{"compound": "alpha-Al2O3", "system": "phosphorus substituting for oxygen, q = +5, off-site relaxation to a geometry resembling P_i + neighboring vacancy", "method": "PBEsol (partly with r²SCAN force constants) + T-matrix", "remark": "not checked against measurements; the defect's scattering is probably a little low; a weak resonance can come from the cell's size", "resonant phonon-scattering frequency [THz]": 3.3}
{"compound": "O-vacancy defect near the interface of an amorphous Al2O3 film on amorphous InGa3Zn2O8", "system": "1.3 Å into the amorphous Al2O3 from interface 2, total charge +1, reaction: H in the O vacancy → the vacancy + H on a nearby anion", "method": "r²SCAN", "remark": "one path at one site in one model; only H's modes are counted; not checked against measurements", "zero-point correction to the forward barrier (with hydrogen) [eV]": -0.087, "zero-point correction to the forward barrier (with deuterium) [eV]": -0.062, "zero-point correction to the reverse barrier (with hydrogen) [eV]": -0.158, "zero-point correction to the reverse barrier (with deuterium) [eV]": -0.112, "zero-point correction to the reaction energy (with hydrogen) [eV]": 0.071, "zero-point correction to the reaction energy (with deuterium) [eV]": 0.050}
{"compound": "Si(SiH3)F2-SiH3 + HO2⁻ (aqueous Si–Si cleavage, O–O bond retained, Si cluster model)", "system": "extra explicit waters: 3, etchant: 1 M, mechanism: associative", "method": "ωB97M-V/C-PCM//B3LYP-D4", "remark": "this method missed its lab check; no saddle was found, so a constrained structure stands in for it", "Gibbs energy of the first transition state relative to the separated reactants (Si-O forms, 25 °C) [kJ/mol]": 21.8}
{"compound": "P21/m AuAl(010) with a flat, clean surface", "system": "primitive surface cell, cell with β = 92°", "method": "r²SCAN", "relaxation of the top interlayer spacing (negative if it contracts) [%]": -12.4}